Calculations on AgBiO3 in R-3 with SevenNet-l3i5 (machine-learned potential) yield a ΔE_f of -0.6 eV per atom.

With revTPSS, we obtain for a neutral Sb-on-Te antisite in LaSbTe in P4/nmm (24-atom cell) (remark: doubtful) a density of states within about 0.4 eV of the Fermi energy of 0.291 states/eV per atom.